Calculated properties

r²SCAN run on MnFeCoNi (space group Pmm2) (remark: not the ground state) finished: electronic DOS in a window of about ±0.2 eV centered on the Fermi energy = 0.734 states/eV per atom, avg. Fermi velocity vF = 3.360 10⁵ m/s, spin polarization ratio near the Fermi energy = -48.68 %, largest local spin magnetic moment μ_spin = 3.256 μ_B
r²SCAN+rVV10 run on C₃Si₅ (space group P3m1) finished: electronic DOS in a window of about ±0.2 eV centered on the Fermi energy = 0.228 states/eV per atom
optB88-vdW run on 1T-nickel ditelluride finished: electronic DOS in a window of about ±0.2 eV centered on the Fermi energy = 0.588 states/eV per atom, avg. Fermi velocity vF = 5.358 10⁵ m/s
GGA-PBE run on FeCo₂Ni (space group C2/m), -1.5% uniaxial strain along [010] finished: electronic DOS in a window of about ±0.2 eV centered on the Fermi energy = 1.035 states/eV per atom, avg. Fermi velocity vF = 2.734 10⁵ m/s, spin polarization ratio near the Fermi energy = -69.63 %, largest local spin magnetic moment μ_spin = 2.602 μ_B, strain energy per atom = 1.889 meV per atom, σ (uniaxial, tension positive) = -3.883 GPa
GGA-PBE run on TiNiGeSi (space group Pm), +1.6% biaxial strain in the (001) plane finished: electronic DOS in a window of about ±0.2 eV centered on the Fermi energy = 0.616 states/eV per atom, strain energy per atom = 3.686 meV per atom, avg. in-plane stress (+ = tension) = 2.527 GPa
r²SCAN run on CdSbSnBr (space group Pmmn), +0.75% uniaxial strain along [010] finished: electronic DOS in a window of about ±0.2 eV centered on the Fermi energy = 0.242 states/eV per atom
optB88-vdW run on GaB₂N₂Sb (space group Cm) finished: electronic DOS in a window of about ±0.2 eV centered on the Fermi energy = 0.305 states/eV per atom
PW91 run on XA-type Cr₂CoAl (remark: doubtful) finished: electronic DOS in a window of about ±0.2 eV centered on the Fermi energy = 0.842 states/eV per atom, avg. Fermi velocity vF = 1.617 10⁵ m/s
RPBE run on FeCo₂Pt₂ (space group I4/mmm), on the lattice of FeCo2Ni2 finished: electronic DOS in a window of about ±0.2 eV centered on the Fermi energy = 1.161 states/eV per atom, spin polarization ratio near the Fermi energy = -26.95 %, largest local spin magnetic moment μ_spin = 2.415 μ_B
GGA-PBE run on Hf₃Se₄Te₂ (space group P-3m1) finished: electronic DOS in a window of about ±0.2 eV centered on the Fermi energy = 0.167 states/eV per atom
GGA-PBE run on MnFe₃ (space group P4/mmm) finished: electronic DOS in a window of about ±0.2 eV centered on the Fermi energy = 0.989 states/eV per atom, avg. Fermi velocity vF = 2.508 10⁵ m/s, spin polarization ratio near the Fermi energy = 41.57 %, largest local spin magnetic moment μ_spin = 2.348 μ_B, structural energy difference relative to the P2/m form = -9.48 meV per atom
r²SCAN run on rock-salt ZrN (space group Fm-3m), +2.4% biaxial strain in the (001) plane, other dimensions held finished: electronic DOS in a window of about ±0.2 eV centered on the Fermi energy = 0.343 states/eV per atom, avg. Fermi velocity vF = 9.903 10⁵ m/s, strain energy per atom = 26.34 meV per atom, avg. in-plane stress (+ = tension) = 13.85 GPa
BLYP run on PtNi₃GeSi₃ (space group Pm) finished: electronic DOS in a window of about ±0.2 eV centered on the Fermi energy = 0.348 states/eV per atom
GGA-PBE run on L12 ScIr3 (space group Pm-3m) finished: electronic DOS in a window of about ±0.2 eV centered on the Fermi energy = 1.059 states/eV per atom, avg. Fermi velocity vF = 3.875 10⁵ m/s, G_VRH = 114.2 GPa, Hill Young's modulus EH = 296.7 GPa, single-crystal elastic constant C11 = 333.1 GPa, single-crystal elastic constant C12 = 202.5 GPa
revPBE run on CaLu2CrO6 (space group R-3), on the lattice of CaLa2CrO6 finished: electronic DOS in a window of about ±0.2 eV centered on the Fermi energy = 0.545 states/eV per atom, spin polarization ratio near the Fermi energy = 100 %, largest local spin magnetic moment μ_spin = 1.985 μ_B
SCAN run on LuPtSn (space group P-62m), +3% biaxial strain in the (0001) plane, other dimensions held finished: electronic DOS in a window of about ±0.2 eV centered on the Fermi energy = 0.341 states/eV per atom
GGA-PBE run on NbMoSi₄ (space group Cmmm), on the lattice of CoMoSi4 finished: electronic DOS in a window of about ±0.2 eV centered on the Fermi energy = 0.258 states/eV per atom
GGA-PBE run on Ni4GeSi3 (space group Pm), on the lattice of Pt4GeSi3 finished: electronic DOS in a window of about ±0.2 eV centered on the Fermi energy = 0.376 states/eV per atom
r²SCAN run on Sn6PbSi3 (space group Cm) (remark: doubtful) finished: electronic DOS in a window of about ±0.2 eV centered on the Fermi energy = 0.021 states/eV per atom
GGA-PBEsol run on FeB-type titanium monosilicide, -1% uniaxial strain along [001] finished: electronic DOS in a window of about ±0.2 eV centered on the Fermi energy = 0.291 states/eV per atom, strain energy per atom = 1.387 meV per atom, σ (uniaxial, tension positive) = -2.982 GPa
GGA-PBEsol run on PdCuSn₂ (space group P-3m1) finished: electronic DOS in a window of about ±0.2 eV centered on the Fermi energy = 0.333 states/eV per atom, avg. Fermi velocity vF = 10.23 10⁵ m/s
PW91 run on cobalt digermanide (space group Cmmm) finished: electronic DOS in a window of about ±0.2 eV centered on the Fermi energy = 0.662 states/eV per atom
PBEsol+D3(BJ) run on Cu₃Zn₂Al₅ (space group Cm), -2.4% uniaxial strain along [001] finished: electronic DOS in a window of about ±0.2 eV centered on the Fermi energy = 0.236 states/eV per atom
r²SCAN run on HfRu₂NiSi₄ (space group Pm), +1% uniaxial strain along [001] finished: electronic DOS in a window of about ±0.2 eV centered on the Fermi energy = 0.297 states/eV per atom, strain energy per atom = 0.675 meV per atom, σ (uniaxial, tension positive) = 1.549 GPa